Simulation summary

Calculations on dissolved Nb in TiC (Fm-3m) (rich limits set by the pure elements or spontaneous vacancies, ignoring other compounds) with r2SCAN meta-GGA (remark: not checked against measurements) yield an equilibrium activation energy of diffusion as an interstitial, from its most stable site (Ti-rich) of 11.77 eV and an equilibrium activation energy of diffusion as an interstitial, from its most stable site (C-rich) of 12.57 eV.
With r2SCAN meta-GGA, we obtain for solute Sb atoms in palladium silicide (Pd<sub>2</sub>Si) (P-62m) (element-rich limits at μ<sub>i</sub> = μ<sub>i</sub>(pure element) or where a vacancy formation energy reaches zero, other compounds neglected) (remark: not checked against measurements; a lower, disordered structure isn't counted; this route is in doubt) an equilibrium activation energy of diffusion as an interstitial, from its most stable site (Pd-rich) of 5.57 eV and an equilibrium activation energy of diffusion as an interstitial, from its most stable site (Si-rich) of 3.49 eV.
With RPBE on r2SCAN geometries, we obtain for dissolved Li in Nb2N (P-31m) (rich limits set by the pure elements or spontaneous vacancies, ignoring other compounds) (remark: not checked against measurements) an equilibrium activation energy of diffusion as an interstitial, from its most stable site (Nb-rich) of 3.90 eV and an equilibrium activation energy of diffusion as an interstitial, from its most stable site (N-rich) of 5.12 eV.
Calculations on solute Be atoms in cobalt disilicide (CoSi<sub>2</sub>) (Fm-3m) (element-rich limits at μ<sub>i</sub> = μ<sub>i</sub>(pure element) or where a vacancy formation energy reaches zero, other compounds neglected) with PBEsol on r2SCAN geometries (remark: not checked against measurements) yield an equilibrium activation energy of diffusion as an interstitial, from its most stable site (Co-rich) of 2.54 eV and an equilibrium activation energy of diffusion as an interstitial, from its most stable site (Si-rich) of 3.11 eV.